Calculated properties

3C-SiC (F-43m), C on Si's site next to interstitial H, 3C polytype, charge 0, spin 1/2, about C3v symmetry, nucleus: C with 1 H at 1.09 Å and 3 Si at 1.85 Å, 2.74 Å from the atom with the most spin by r²SCAN on HSE06 geometries (remark: in a test radical the isotropic part was over 25% off the all-electron value) → A_iso(¹³C) 45.2 MHz, b(¹³C) (where A∥ = a + 2b) 4.75 MHz